Simulation summary

r²SCAN run on Dy2O3 (Ia-3), W on Dy's site, on the 8a site with 6 O neighbours at a mean 2.28 Å (remark: the spin is unsure) finished: number of unpaired electrons outside 4f shells in charge state +3 = 0.0, number of unpaired electrons outside 4f shells in charge state +2 = 1, number of unpaired electrons outside 4f shells in charge state +1 = 2, number of unpaired electrons outside 4f shells in charge state 0 = 3, number of unpaired electrons outside 4f shells in charge state -1 = 2